DFT results

Calculations on Fe7Pt (Cmmm) (-1% biaxial strain in the (010) plane) with MEAM (force field) (remark: doubtful: it relaxed to a cell whose proportions differ from the given one's by over 8%) yield a V/N of 12.1 Å³ per atom. Calculations on HfSc2MgO6 (No. 187) with SevenNet-l3i5 (machine-learned potential) (remark: without LO-TO splitting) yield an ω_max(Γ) of 713 cm⁻¹. Calculations on SnTe3 (Pmmn) with DFT-HSE06 yield a mean density of states in a window of roughly ±0.2 eV centred on E_F of 0.474 states/eV per atom. With vdW-DF-cx, we obtain for AuNb2 (No. 12) a computed bandgap of 0.00 eV. With MS2, we obtain for Mo3S2Te4 (No. 156) (at 4.5 GPa) a computed bandgap of 0.00 eV. With DFT-HSE06, we obtain for In2TaPO8 (Cmmm) (at 6 GPa) a V/N of 10.7 Å³ per atom. With DFT-r2SCAN, we obtain for CoFe4Si2 (No. 166) (cell parameters taken from Fe4CoGe2) a magnetic moment of 1.35 μ_B/atom. Calculations on CdInCsCl6 (No. 149) with PET-OMAD-S (machine-learned potential) yield a Voigt–Reuss–Hill shear modulus of 5.83 GPa, an aggregate Young's modulus Y (VRH) of 15.59 GPa, an elastic stiffness constant C11 of 30.38 GPa, an elastic stiffness constant C12 of 15.80 GPa, an elastic stiffness constant C13 of 11.12 GPa and an elastic stiffness constant C33 of 16.24 GPa.